the RPA on formation and cohesion (on r2SCAN's orbitals) predicts that CO₂ [No. 136] has a ΔEf^RPA of -1.38 eV/atom and a cohesive energy in the random-phase approximation of 5.39 eV/atom.
Experimentally, AlF3 (R-3c) has a formation enthalpy of -1504.1 kJ/mol (hexagonal, 298 K) and a cohesive energy of 2067.5 kJ/mol (298 K, enthalpy of atomisation at 298.15 K). the RPA on formation and cohesion (on r2SCAN's orbitals) predicts that alpha-AlF₃ [No. 167] has a ΔEf^RPA of -3.85 eV/atom and a cohesive energy in the random-phase approximation of 5.20 eV/atom.
the RPA on formation and cohesion (on r2SCAN's orbitals) predicts that calcite-type AlBO3 [R-3c] has a ΔEf^RPA of -3.04 eV/atom and a cohesive energy in the random-phase approximation of 6.27 eV/atom.
the RPA on formation and cohesion (on r2SCAN's orbitals) predicts that Fe₂SiTi [No. 225] (remark: from hcp Ti) has a ΔEf^RPA of -0.59 eV/atom.
the RPA on formation and cohesion (on r2SCAN's orbitals) predicts that TiW4SiB2 [I4/mcm] (remark: from hcp Ti) has a ΔEf^RPA of -0.45 eV/atom.
the RPA on formation and cohesion (on r2SCAN's orbitals) predicts that AsCa₂S₂Sc [No. 139] has a ΔEf^RPA of -2.05 eV/atom and a cohesive energy in the random-phase approximation of 4.60 eV/atom.
In the lab, Al2O4Zn (Fd-3m) shows a formation enthalpy of -2071 kJ/mol (298 K). the RPA on formation and cohesion (on r2SCAN's orbitals) gives Al₂O₄Zn spinel [No. 227] a ΔEf^RPA of -3.00 eV/atom and a cohesive energy in the random-phase approximation of 5.49 eV/atom.
the RPA on formation and cohesion (on r2SCAN's orbitals) gives Ca2SBr2 [R-3m] a ΔEf^RPA of -2.36 eV/atom and a cohesive energy in the random-phase approximation of 4.00 eV/atom.
the RPA on formation and cohesion (on r2SCAN's orbitals) predicts that B₃MgN₃Se [No. 147] has a ΔEf^RPA of -1.32 eV/atom and a cohesive energy in the random-phase approximation of 5.68 eV/atom.
the RPA on formation and cohesion (on r2SCAN's orbitals) predicts that Mg₂N₃Nb [No. 15] has a ΔEf^RPA of -1.12 eV/atom and a cohesive energy in the random-phase approximation of 5.12 eV/atom.
the RPA on formation and cohesion (on r2SCAN's orbitals) predicts that AlCu₃Te₄ [No. 121] has a ΔEf^RPA of -0.23 eV/atom and a cohesive energy in the random-phase approximation of 2.97 eV/atom.
the RPA on formation and cohesion (on r2SCAN's orbitals) gives Mg3TeO6 [R3] a ΔEf^RPA of -2.41 eV/atom and a cohesive energy in the random-phase approximation of 4.51 eV/atom.
the RPA on formation and cohesion (on r2SCAN's orbitals) gives B₂₄C₃O₂ [No. 8] a ΔEf^RPA of -0.42 eV/atom.
the RPA on formation and cohesion (on r2SCAN's orbitals) predicts that Ca₂GePd₃ [No. 166] has a ΔEf^RPA of -0.77 eV/atom and a cohesive energy in the random-phase approximation of 3.72 eV/atom.
the RPA on formation and cohesion (on r2SCAN's orbitals) gives B₆GaTi₄ [No. 187] (remark: from hcp Ti) a ΔEf^RPA of -0.94 eV/atom.
the RPA on formation and cohesion (on r2SCAN's orbitals) gives pyrite CuS₂ a ΔEf^RPA of -0.17 eV/atom and a cohesive energy in the random-phase approximation of 3.07 eV/atom.